Simulation summary

Crystal, Symmetry, Case, Method, Remark, Result
hcp Cu, P63/mmc, -, PBE+D3(BJ), -, density of states within about 0.2 eV of the Fermi level 0.323 states/eV per atom; mean Fermi velocity 9.971 10⁵ m/s
Sc2V2NiAg, P4/mmm, -, DFT-PBEsol, -, density of states within about 0.2 eV of the Fermi level 1.044 states/eV per atom
B1-MoN, Fm-3m, -, PBE+D2, -, density of states within about 0.2 eV of the Fermi level 0.857 states/eV per atom; mean Fermi velocity 5.926 10⁵ m/s
Hf3ZrN4, C2/m, -, DFT-PBE, -, density of states within about 0.2 eV of the Fermi level 0.319 states/eV per atom
B2 YCu, -, under 1 GPa, DFT-PBEsol, -, "density of states within about 0.2 eV of the Fermi level 0.579 states/eV per atom; mean Fermi velocity 5.875 10⁵ m/s; Drude plasma energy (mean over directions) 5.271 eV; resistivity times mean free path, ρλ (mean over directions) 11.01 10⁻¹⁶ Ω m²"
CuPt-ordered Ga2AsSb, R3m, "uniaxial ε_[0001] = +3%, ε_⊥ = 0", LAK, doubtful, density of states within about 0.2 eV of the Fermi level 0.007 states/eV per atom
SrCuGaP2, I-4m2, -, DFT-PBEsol, doubtful, density of states within about 0.2 eV of the Fermi level 0.064 states/eV per atom
NbSSe, -, sheet, GFN1-xTB (tight binding), -, density of states within about 0.2 eV of the Fermi level 1.536 states/eV per atom; mean in-plane Young's modulus of the sheet 38.35 N/m